{"compound": "Cu", "space_group": "Fm-3m", "system": "interstitial H-H pair, supercell of 108 sites, d(H–H) = 5.07 Å, no host neighbors in common, CN(H–Cu) = 6 each", "method": "RPBE on rescaled r2SCAN geometries", "remark": "not checked against measurements", "binding energy (positive for attraction) [eV]": -0.015}
{"compound": "Ni adatom on free-standing 1H-WSe2 monolayer with a WSe_3 vacancy cut from the upper face, one W removed with three of its Se neighbours", "method": "RPBE on r2SCAN+rVV10 geometries", "remark": "the same calculation in r2SCAN+rVV10 missed its lab check", "E_sheet + E_free atom − E_sheet+atom at the most stable site [eV]": 4.42, "energy at the most stable site relative to an adatom on the pristine sheet [eV]": -2.41}
{"compound": "one In atom on free-standing monolayer 1H-MoSe2 with a vacancy of one Mo and three of its Se neighbours (cut from the upper face)", "method": "rev-vdW-DF2 on r2SCAN+rVV10 geometries", "remark": "the same calculation in r2SCAN+rVV10 missed its lab check", "E_sheet + E_free atom − E_sheet+atom at the most stable site [eV]": 2.46, "ETS (through-sheet penetration, free atom = 0) [eV]": -1.99, "energy at the most stable site relative to an adatom on the pristine sheet [eV]": -1.40, "transition-state energy for passing through the sheet, relative to an adatom on the pristine sheet [eV]": -0.92}
{"compound": "one W atom adsorbed on 2% biaxially tensile-strained free-standing monolayer h-BN with a single B vacancy", "method": "r2SCAN+rVV10", "remark": "this method missed its lab check", "E_sheet + E_free atom − E_sheet+atom at the most stable site [eV]": 10.51, "ETS (through-sheet penetration, free atom = 0) [eV]": -9.38, "relative energy of the deepest site (zero: W atom in its bulk) [eV]": -2.15, "saddle-point energy for W permeation through the sheet, relative to bulk W [eV]": -1.02, "energy at the most stable site relative to an adatom on the pristine sheet [eV]": -10.13, "transition-state energy for passing through the sheet, relative to an adatom on the pristine sheet [eV]": -9.00}